crystal & symmetry & system & functional & result \\
\hline
Hf4NbS8Te2 & P3m1 & +2% strain applied along the [11-20] axis & rVV10 & electronic DOS in a window of about ±0.4 eV centered on the Fermi energy 0.326 states/eV per atom; strain energy per atom 3.101 meV/atom; applied uniaxial stress (σ > 0 for tension) 2.061 GPa \\
In2Al4N3P3 & P3m1 & on the lattice of In2Al4N3As3 & rSCAN & electronic DOS in a window of about ±0.4 eV centered on the Fermi energy 0.044 states/eV per atom \\